cubic PbTiO₃ (Pm3̄m) was studied in DFT (PBE), where its lowest zone-center optical phonon frequency (negative if imaginary) equals -189.1 cm⁻¹.

Within MACE-MPA-0 (machine-learned potential), FeCoNiPt (P4/mmm) is found to have a lowest zone-center optical phonon frequency (negative if imaginary) of 95.71 cm⁻¹.

Within SevenNet-l3i5 (machine-learned potential), Hg₂BeSeTe₂ (I4̄m2) is found to have a lowest zone-center optical phonon frequency (negative if imaginary) of 23.51 cm⁻¹.

TaNi₂ (I4/mmm) was studied in r2SCAN meta-GGA, where its lowest zone-center optical phonon frequency (negative if imaginary) equals 175.1 cm⁻¹.